Calculated properties

Calculations on Si–C bond cleavage in the low-k organosilicate cluster model Si(OH)<sub>2</sub>F–CH<sub>3</sub> by two HF molecules in aqueous solution (associative mechanism, 3 additional explicit waters, preformed etchant complex at 1 mol/L) with ωB97M-V/C-PCM//B3LYP-D4 (remark: this method missed its lab check; B3LYP-D4 and ωB97M-V disagree, so the saddle may be misplaced) yield a ΔG‡(25 °C, largest rise from reactants or any earlier minimum) of 143.9 kJ/mol and a log10 k (Eyring, per bond, k in s⁻¹, 25 °C, 1 M preassociated etchant) of -12.4. With DFT-r2SCAN, we obtain for interstitial P in TaC (Fm-3m) (most stable site, P takes a site of C and pushes that atom out, P next to 1 C, host C displaced off the lattice sites) (remark: rough, from a coarse k-mesh) a defect relaxation volume of 18.5 Å³.